[PBEsol] ZrBi(001) (#198), thickness t = 5.8 Å: surface energy = 0.58 J/m^2
[r2SCAN] BaCuSn3(100) (#107), thickness t = 4.9 Å (remark: doubtful: it includes the strain energy of another functional's geometry): surface energy = 0.52 J/m^2
[HISS] PtSn2 (P21/c), (010) surface, 9.9 Å film (remark: doubtful: it includes the strain energy of another functional's geometry): surface energy = 0.90 J/m^2
[PBEsol] Ba2SeH2(10-11) (#164), thickness t = 6.9 Å: surface energy = 0.68 J/m^2
[LDA] Pb2CdSeTe2(100) (#12), thickness t = 13.0 Å (remark: doubtful: it includes the strain energy of another functional's geometry): surface energy = 0.52 J/m^2
[HSE06] Al3As2Sb(10-10) (#186), thickness t = 7.1 Å: surface energy = 0.60 J/m^2
[vdW-DF-cx] Sr8N4O(001) (#216), thickness t = 10.8 Å: surface energy = 0.76 J/m^2
[PBEsol] RuCo2Al3(110) (#123), thickness t = 6.1 Å: surface energy = 2.47 J/m^2
[PET-MAD-S 1.6 (machine-learned potential)] Zr4AuAg(110) (#123), thickness t = 4.6 Å: surface energy = 1.70 J/m^2
[optB88-vdW] Co3Ga2Ge2(100) (#71), thickness t = 3.9 Å (remark: doubtful: it includes the strain energy of another functional's geometry): surface energy = 1.12 J/m^2
[r2SCAN] V3WRu2(010) (#65), thickness t = 19.1 Å: surface energy = 3.08 J/m^2
[HSE06] Cu5Zn6 (Immm), (001) surface, 11.3 Å film (remark: doubtful: it includes the strain energy of another functional's geometry): surface energy = 1.13 J/m^2